Computed values

MgSn₂Zn [P4/mmm] by r2SCAN → colour CIELAB (L*) 92, colour CIELAB (a*) 1, colour CIELAB (b*) 1, colour CIELAB (C*) 2
AsInSe₃ [C2/m] by r2SCAN+rVV10 → mean Bader basin volume (In) 18.3 Å³, mean Bader basin volume (As) 25.3 Å³, mean Bader basin volume (Se) 33.9 Å³
Al₈BaCu₄ [I4/mmm] by r2SCAN → reflectance (450 nm) 71 %, reflectance (550 nm) 66 %, reflectance (633 nm) 65 %, reflectance (650 nm) 65 %
Ga₂RhTi [Cmcm] by r2SCAN → field gradient Vzz (Ga) 3.77 ×10²¹ V/m², field gradient's asymmetry (Ga) 0.38, quadrupole coupling size (Ga) 15.6 MHz, highest NQR line (Ga) 7.97 MHz
Rb2MgIBr3 [Immm] by r2SCAN+rVV10 → electron mass (along b) 0.31 m_e, electron mass (along a) 0.36 m_e, electron mass (along c) 0.60 m_e
O₁₄P₂Pb₂Te₂Zn₃ [P2₁/c] by r2SCAN → bulk over shear modulus 2.25, longitudinal sound speed 4.25 km/s, transverse sound speed 2.25 km/s, mean sound speed 2.51 km/s, Debye temperature 312 K, minimum lattice thermal conductivity 0.85 W/(m K)
C₈H₁₀N₂O₃ [Cc] by r2SCAN+rVV10 → electron density of states mass 4.8 m_e, effective density of conduction states at 300 K 2.7e+20 per cm³, distance to the next conduction band 0.00 eV, hole mass 6.3 m_e, hole density of states mass 6.4 m_e, effective density of valence states at 300 K 4e+20 per cm³
As₃Mn₂ [C2/m] by r2SCAN (remark: metallic, and in good metals electrons carry most of the heat) → bulk over shear modulus 1.67, longitudinal sound speed 4.32 km/s, transverse sound speed 2.49 km/s, mean sound speed 2.77 km/s, Debye temperature 312 K, minimum lattice thermal conductivity 0.74 W/(m K)
Hf₂MgZr₂ [Cmcm] by r2SCAN → electrons per atom (filled shells, Hf 5d) 3.1, band centre from the Fermi level (filled shells, Hf 5d) -1.60 eV, electrons per atom (filled shells, Zr 4d) 3.3, band centre from the Fermi level (filled shells, Zr 4d) -1.32 eV
GaRhZn [C2/m] by r2SCAN → permittivity at 633 nm (ε1) -0.19, permittivity at 633 nm (ε2) 15
BiAlRuO6 [P42nm] by r2SCAN → electrons per atom (filled shells, Bi 6s) 1.2, band centre from the valence band top (filled shells, Bi 6s) -9.47 eV, electrons per atom (filled shells, Bi 6p) 1.1, band centre from the valence band top (filled shells, Bi 6p) -5.36 eV, electrons per atom (filled shells, Al 3p) 0.6, band centre from the valence band top (filled shells, Al 3p) -5.03 eV
Cr4Al11 [P-1] by r2SCAN → formation energy -0.1 eV/atom
Tl4Dy3ScS8 [R-3m] by r2SCAN+rVV10 → electron density of states mass 1.6 m_e, effective density of conduction states at 300 K 5.3e+19 per cm³, distance to the next conduction band 0.00 eV, hole mass 0.35 m_e, hole density of states mass 0.41 m_e, effective density of valence states at 300 K 6.6e+18 per cm³
BrCuHgS [Pbam] by r2SCAN → electrons per atom (filled shells, Cu 3d) 9.8, band centre from the valence band top (filled shells, Cu 3d) -1.58 eV, electrons per atom (filled shells, Hg 5d) 9.9, band centre from the valence band top (filled shells, Hg 5d) -7.33 eV, electrons per atom (filled shells, S 3p) 4.8, band centre from the valence band top (filled shells, S 3p) -4.31 eV
BaP₂Pd₂Y [P-3m1] by r2SCAN → interband ε2 (0.5 eV) 19, interband ε2 (0.75 eV) 14, interband ε2 (1 eV) 8.1, interband ε2 (1.25 eV) 6.9, interband ε2 (1.5 eV) 9.3, interband ε2 (2 eV) 16
Mo₄NbTa [Cmmm] by r2SCAN → nearest neighbours (Mo–Mo) 2.72 Å, nearest neighbours (Nb–Mo) 2.79 Å, nearest neighbours (Ta–Mo) 2.79 Å